compound & space group & functional & result \\
\hline
cubic Ca2 H6 Rh1 & #225 & DFT-r2SCAN & phonon-limited resistivity at 300 K along the most conductive direction (r2SCAN) 16.23 micro-ohm cm; resistivity anisotropy ρ$_{max}$/ρ$_{min}$ (r2SCAN) 1; electrical resistivity due to phonon scattering at 77 K, calculated with Ziman's formula and the r2SCAN functional 1.39 micro-ohm cm; phonon-limited temperature coefficient of resistivity α (300 K) 0.555 % per K; Drude relaxation time at 300 K (r2SCAN) 34.1 fs; intraband plasma energy at the r2SCAN level 2.97 eV \\
rock-salt scandium arsenide & - & DFT-r2SCAN & phonon-limited resistivity at 300 K along the most conductive direction (r2SCAN) 18.04 micro-ohm cm \\
L21 ScCu$_{2}$Ga & - & DFT-r2SCAN & phonon-limited resistivity at 300 K along the most conductive direction (r2SCAN) 17.49 micro-ohm cm; resistivity anisotropy ρ$_{max}$/ρ$_{min}$ (r2SCAN) 1; electrical resistivity due to phonon scattering at 77 K, calculated with Ziman's formula and the r2SCAN functional 3.24 micro-ohm cm; phonon-limited temperature coefficient of resistivity α (300 K) 0.355 % per K; Drude relaxation time at 300 K (r2SCAN) 10.7 fs; intraband plasma energy at the r2SCAN level 5.10 eV \\
Rh2IrZnAl2 & P4/mmm & DFT-r2SCAN & phonon-limited resistivity at 300 K along the most conductive direction (r2SCAN) 2.80 micro-ohm cm; resistivity anisotropy ρ$_{max}$/ρ$_{min}$ (r2SCAN) 1.35; electrical resistivity due to phonon scattering at 77 K, calculated with Ziman's formula and the r2SCAN functional 0.40 micro-ohm cm; phonon-limited temperature coefficient of resistivity α (r2SCAN, 300 K) 0.38 % per K; Drude scattering time τ at 300 K 56.1 fs; intraband plasma energy at the r2SCAN level 5.34 eV \\